First-principles data

PBE+D3(BJ) predicts that the point defect Ta<sub>Nb</sub> in NbMoS<sub>4</sub> (#8) (doped with 25% tantalum) (remark: doubtful) has a DOS near E<sub>F</sub> (about ±0.4 eV) of 0.432 states/eV per atom.
optB86b-vdW predicts that the point defect B<sub>Si</sub> (site 2 of 3) in W<sub>2</sub>Si<sub>3</sub>C<sub>5</sub> (#160) (1 in every 12 substituted) has a DOS near E<sub>F</sub> (about ±0.4 eV) of 0.262 states/eV per atom.
DFT-PBEsol predicts that the point defect Pt<sub>Pd</sub> in palladium (#225) (1 in every 27 substituted) (remark: doubtful) has a DOS near E<sub>F</sub> (about ±0.4 eV) of 1.571 states/eV per atom.
DFT-PBE predicts that Ag4In3Sn (Pmm2) has a DOS near E<sub>F</sub> (about ±0.4 eV) of 0.341 states/eV per atom.
DFT-PBEsol gives the point defect Nb<sub>Re</sub> in rhenium(VI) oxide (#182) (biaxial ε<sub>∥</sub> = +1.5% on (0001), 25% Nb) a DOS near E<sub>F</sub> (about ±0.4 eV) of 0.247 states/eV per atom.
SCAN predicts that A15 Mo<sub>3</sub>Ge (#223) has a DOS near E<sub>F</sub> (about ±0.4 eV) of 0.480 states/eV per atom.
WC predicts that Ta5VN6 (P-6) has a DOS near E<sub>F</sub> (about ±0.4 eV) of 0.189 states/eV per atom.
DFT-r2SCAN predicts that the point defect N<sub>C</sub> in Pb<sub>2</sub>CGe (#160) (doped with 25% nitrogen) has a DOS near E<sub>F</sub> (about ±0.4 eV) of 0.290 states/eV per atom.